1. BiSbSe2Te (R3m), -0.75% biaxial strain in the (0001) plane: revPBE+D3 elastic strain energy 0.866 meV/atom, mean in-plane stress σ_∥ (positive = tensile) -0.601 GPa